Calculated properties

HSE predicts that Na$_{3}$O$_{6}$PtZn$_{2}$ [C2/m] has a calculated single-spin-channel band gap of 4.26 eV.